Calculated properties

- Lu2Au (#62): r2SCAN width of the hyperbolic range of photon energy 0.00 eV, chroma C* 5, lightness L* 77, redness a* -2, yellowness b* 5, least plasma energy over polarisations 1.81 eV